orthorhombic Mn₃Pd(101̄) (space group Immm); DFT (r2SCAN); work function 4.28 eV
orthorhombic BaBi₃Pd₅(001) (space group Cmcm); DFT (r2SCAN); work function 2.85 eV
orthorhombic B₂Be₃Si(011) (space group Pnma); DFT (r2SCAN); work function 3.93 eV
tetragonal dicobalt boride (Co₂B) (space group I4/mcm), (001) slab; DFT (r2SCAN); work function 5.15 eV
orthorhombic C₃MoTi₂(203) (space group Pnma); DFT (r2SCAN); work function 3.91 eV
YZn2 (space group Imma), (011) surface; DFT (r2SCAN); work function 3.34 eV
VCrAl (space group P-3m1), (0001) surface; DFT (r2SCAN); work function 3.91 eV
trigonal AgCs₃I₂(0001) (space group P3̄m1); DFT (r2SCAN); work function 2.44 eV
monoclinic AsFeNiSb(110) (space group P2₁/m); DFT (r2SCAN); work function 4.77 eV
V5Pd2Au4 (space group I4/mmm), (105) surface; DFT (r2SCAN); work function 3.90 eV
orthorhombic BMnPd₄(010) (space group Cmmm); DFT (r2SCAN); work function 5.21 eV
TaPtAs (space group Pnma), (301) surface; DFT-PBEsol; work function 4.76 eV
tetragonal AlNi₅P(112) (space group P4/mmm), ISPIN = 1; DFT (r2SCAN); work function 4.92 eV
tetragonal AsAuClCu₄Li₂(001) (space group P4/nmm); DFT (r2SCAN); work function 3.87 eV
Li2CdSnGe (space group Imma), (011) surface; DFT (r2SCAN); work function 3.55 eV
tetragonal CoGd(103) (space group I4₁/amd); DFT (r2SCAN); work function 2.92 eV